Compound & Symmetry & System & Functional & Remark & Result \\
\hline
(10$\bar{1}$0)-oriented β-Si$_3$N$_4$ with 4.5 NH$_2$ and 4.5 NH surface species per nm² & - & gain peak (mostly the scissor of NH2 bonded to Si) in the infrared difference spectrum (after less before, reacting groups only, field normal to the surface, 20 cm-1 line width) of the step N-H* + Hf(NMe2)4 → N-Hf(NMe2)3* + HNMe2, cell area 1.3 nm² & r2SCAN+rVV10 & not checked against measurements; the product may have lower forms & infrared intensity gained (per cell, as that of one line of the same height) 12 km/mol \\
c-In$_2$O$_3$ & - & nitrogen–nitrogen defect pair (NO–NO), charge state +1, C2 symmetry & RPBE at r2SCAN's lattice & - & bond length N-N (at the defect) 1.413 Å \\
a-In-Ga-O (cation ratio In:Ga = 2:1) & - & O atom (bonded to 3 In and 1 Ga; 2.87 Å from the defect) at an O vacancy with one H 4.3 Å away (charge -1; as H on metal; the missing O was bonded to 2 In and 1 Ga; the metals nearest to the vacant site are In at 1.8 Å, In at 2.0 Å, In at 2.2 Å, In at 2.3 Å and In at 3.8 Å) & r²SCAN & such values missed their lab check; a learned potential made the glass; it may ionize in a larger cell; metals trap two of the electrons, and in HSE06 such forms are almost never as stable as charge +1 & quadrupole coupling C_Q of ¹⁷O 3.91 MHz; field-gradient asymmetry η 0.17 \\
an O vacancy near the interface of orthorhombic Hf0.5Zr0.5O2(100) on amorphous Al2O3 & - & 1.0 Å into the amorphous Al2O3 from interface 2, at a site bonded to 2 Al + 1 Zr & TASK & one site in one model; a lower structure may be missing; the same calculation in HSE06 missed its lab check & effective correlation energy U (charge +1) 0.41 eV \\
amorphous In-Ga-Zn-O (In:Ga:Zn = 5:1:6) & - & Zn atom (bonded to 5 O; 3.95 Å from the defect) at interstitial H (charge -1; as H on metal; nearest metals In at 1.9 Å, In at 2.1 Å, Zn at 2.7 Å, Zn at 2.9 Å and In at 3.1 Å) & LAK on r2SCAN geometries & such values missed their lab check; a learned potential made the glass; usually not the lowest form at this charge; the sign means little, as η is near 1 & quadrupole coupling C_Q of ⁶⁷Zn 23.4 MHz \\
RhSi & Pnma & Ag in solid solution, Δμ$_i$ ≤ 0 and vacancy E$_f$ ≥ 0 as the only bounds on the rich limits, no limits from other compounds & r²SCAN & this method missed its lab check; this route is in doubt & equilibrium activation energy of diffusion by Rh vacancies, from its most stable site (Rh-rich) 6.36 eV; equilibrium activation energy of diffusion by Rh vacancies, from its most stable site (Si-rich) 4.09 eV \\
a free-standing (-111) film of 6 cation layers cut from monoclinic (P21/c) Hf0.5Zr0.5O2 & - & Hf and Zr in alternate planes, bare, doped with 2 La for Hf and 1 O vacancy per 44 Å² cell, dopants in the middle layers & r2SCAN+rVV10 & not checked against measurements & mean change on doping in the bond vectors of cation layer 1 (counted from the surface, mean of both faces) 0.08 Å; mean change on doping in the bond vectors of cation layer 2 (counted from the surface, mean of both faces) 0.12 Å; mean change on doping in the bond vectors of cation layer 3 (counted from the surface, mean of both faces) 0.43 Å \\
gaseous NiCl & - & name: nickel monochloride & binary-encounter-Bethe (BEB) theory on G0W0 levels//ωB97X-D3(BJ) & not checked against measurements; an electronic state is unsure & total electron-impact ionization cross section at 70 eV 7.32 Å²; total electron-impact ionization cross section at 100 eV 7.52 Å²; total electron-impact ionization cross section at 200 eV 6.75 Å²; total electron-impact ionization cross section at 500 eV 4.54 Å²; total electron-impact ionization cross section at 1000 eV 2.93 Å² \\
hydroxylated α-Al$_2$O$_3$(0001) surface with 15.3 bridging OH groups per nm² & - & C atom (in a molecule with no bond to the surface; bonded to 2 H, N and C; one of 2 alike) of intact adsorbed SiMe3(NEt2), surface concentration Γ = 0.73 nm⁻² & HSE06 ΔSCF on r2SCAN+rVV10 geometries & not checked against measurements & core-level C 1s binding-energy shift (relative to C bonded to 2 H, N and C in gaseous SiMe3(NEt2)) -1.09 eV \\
clean Rh(111) & - & band of the C-H stretch of CH3 bonded to two Rh (the higher in wavenumber of 2 such; one mode per cell) at the reacting site after the step OMe* → O* + CH3* (earlier: OMe is adsorbed alone), cell area 1.0 nm² & rev-vdW-DF2 & the product may have lower forms & mean length of the stretching bonds 1.102 Å \\
ZrO$_2$($\bar{1}$11) (monoclinic, hydroxylated, bridging OH at 4.5 nm⁻²) & - & N atom (in C10H31N5Ta; bonded to 2 C and Ta; one of 4 alike) of reacted Ta(NMe2)5 (turned into C10H31N5Ta (with H from the slab, on O)), surface concentration Γ = 0.75 nm⁻² & r2SCAN ΔSCF on r2SCAN+rVV10 geometries & its lab check passed, but had no case like this; other products may be lower & core-level N 1s binding energy (from the vacuum level of the adsorbate-free surface, calibrated to one measured line) 402.53 eV \\
amorphous SiO$_2$ with a surface OH density of 4.1 nm⁻² & - & C atom (in C6H16NSi; bonded to 2 H, N and C; one of 2 alike) of the adsorbed product of the step O-H* + SiMe3(NEt2) → O-SiMe2(NEt2)* + CH4, surface concentration Γ = 0.69 nm⁻² & PBEsol ΔSCF on r2SCAN+rVV10 geometries & not checked against measurements; one small patch, and a learned potential made the glass; the surface is metastable, as it has a lower form; the product may have lower forms & core-level C 1s binding-energy shift (relative to C bonded to 2 H, N and C in gaseous SiMe3(NEt2)) -0.12 eV \\
zinc-blende InP & F-43m & In on P's site, charge +3, spin 1/2, about Cs symmetry, nucleus: P with 4 In at 2.54 to 2.56 Å, 7.39 Å from the atom with the most spin, mean of 2 alike & DD-PBE0 on HSE06 geometries & this charge is never the stable one; the isotropic part lacks core polarization & isotropic ³¹P hyperfine coupling a 18.8 MHz; axial ³¹P hyperfine coupling b (A∥ = a + 2b) 5.68 MHz \\
HfO$_2$(001) (monoclinic, clean surface) & - & surface Hf atom (bonded to 6 O, and to O of the adsorbate; 1.1 Å below the adsorbate-free surface's top heavy atom) beside intact adsorbed N2O, surface concentration Γ = 0.95 nm⁻² & r2SCAN ΔSCF on r2SCAN+rVV10 geometries & its lab check passed, but had no case like this; the surface is metastable, as it has a lower form; less sure for a transition metal in a compound & core-level Hf 4f7/2 binding-energy shift (relative to the substrate's own line) 0.18 eV; initial-state part of the Hf 4f7/2 shift (relative to the substrate's own line) 0.05 eV; final-state (screening) part of the Hf 4f7/2 shift (relative to the substrate's own line) 0.13 eV \\
zinc-blende BN & - & beryllium–magnesium defect pair (BeB–MgB), minimum-energy configuration at every charge state & HSE & not checked against measurements & transition level above valence band (0/-1) 0.53 eV; pressure coefficient of the transition level's height above the valence band (0/-1) 1 meV/GPa; pressure coefficient of the transition level's depth below the conduction band (0/-1) 2 meV/GPa \\
GaF$_3$(01$\bar{1}$2), fivefold site & - & reaction Ga* + 3 F* + iPrOH(g) → Ga vacancy + GaF2(OiPr)(g) + HF(g) at a top Ga atom (originally bonded to 5 F), 2.01 nm² surface cell & r2SCAN+rVV10 & this method missed its lab check on which materials etch & overall reaction energy per atom removed 4.87 eV \\
argutite (GeO$_2$) & - & palladium replacing germanium (PdGe), total magnetic moment 0 μB for q = 0 and 1 μB for q = -1 & DD-r2SCAN & such values missed their lab check & emission width at 0 K (hole capture at charge -1) 0.65 eV \\
amorphous In-Ga-Zn oxide (In:Ga:Zn = 4:1:1) & - & O atom (neighbours Ga at 1.88 Å (which has 4 O), Ga at 1.96 Å (4 O), Zn at 2.15 Å (3 O), In at 2.16 Å (5 O); 2.33 Å from the defect) at an O vacancy (charge 0; the missing O was bonded to 2 In, 1 Ga and 1 Zn; nearest metals Zn at 1.7 Å, Ga at 2.0 Å, In at 2.4 Å, In at 2.6 Å and Ga at 3.2 Å), 1 eV broadening, energy scale calibrated to ZnO's measured peak & r2SCAN with a full core hole & not checked against measurements; a learned potential made the glass & peak cross-section of the O K-edge absorption (1st of 3 peaks) 1.09 Mb; peak cross-section of the O K-edge absorption (2nd of 3 peaks) 0.95 Mb; peak cross-section of the O K-edge absorption (3rd of 3 peaks) 0.33 Mb \\
β-Ga$_2$O$_3$ & - & gold interstitial (Au$_{\mathrm{i}}$), at the chemical-potential limit giving the lowest formation energy, Δμ(Au) = 0 eV (elemental reference) & r2SCAN with HSE06 band edges & a lower state may be missing; not checked against measurements & formation energy with Fermi level at valence band top (charge -1) 10.36 eV \\
SiH$_3$N(CH$_3$)$_2$* ⟶ SiH$_2$N(CH$_3$)$_2$* + H* on a 5.1 nm⁻² F-precovered, Si-terminated PtSi(011) surface (b < a < c) & - & surface cell area 1.58 nm² & harmonic transition-state theory on RPBE//rev-vdW-DF2 & the surface itself rearranges; the layer rearranges into a higher form than its reference, and a lower one may exist; any barrier to entering the layer is left out; DFT didn't follow the whole path; may be too fast, as any rise to the separated fragments isn't counted & log10 of the reaction probability per collision from the gas (300 °C, if the layer doesn't block it) -16.0 \\
a-In-Ga-O (cation ratio In:Ga = 1:2) & - & Ga atom (bonded to 4 O at 1.84 to 1.88 Å), quenched sample no. 5, free of defects & LAK on r2SCAN geometries & such values missed their lab check; a learned potential made the glass; the sign means little, as η is near 1 & quadrupole coupling C_Q of ⁷¹Ga 14.0 MHz \\
elementary step Ir(CH$_2$CHCH$_2$)(CO)$_3$* → Ir(CH$_2$CCH$_2$)(CO)$_3$* + H* on O-covered Ir(211) with 7.7 preadsorbed O atoms per nm² & - & surface cell area 1.82 nm² & optB88-vdW//rev-vdW-DF2 & the same calculation in rev-vdW-DF2 missed its lab check on clean surfaces' barriers; the barrier may be too high, as the path starts above the reactants' lowest state & energy of the transition state relative to the gas-phase reactant -1.29 eV; energy of the transition state less that on the clean surface, both relative to the gas 2.49 eV \\
SiH$_3$CH$_3$* → SiH$_2$CH$_3$* + H* step on Ni/Si-terminated NiSi(111) carrying 1.9 preadsorbed acetylacetonate (acac) ligands per nm² & - & 1.54 nm² cell, acac: acetylacetonate & harmonic transition-state theory on RPBE//rev-vdW-DF2 & - & log10 of the backward rate constant in s⁻¹ (300 °C, per site at unit coverages) 2.2; log10 of the reaction probability per collision from the gas (300 °C, if the layer doesn't block it) -9.6 \\
zinc-blende GaAs & - & silicon–silicon defect pair (SiAs–SiAs), charge -1, spin 1/2, about C2v symmetry, nucleus: As with 4 Ga at 2.45 to 2.49 Å, 4.01 Å from the atom with the most spin, mean of 2 alike & DD-PBE0 on HSE06 geometries & probably depends on the cell's size & quadrupole coupling eQVzz/h of ⁷⁵As 13.5 MHz; net spin on the atom (in its Voronoi cell) 0.043 electrons \\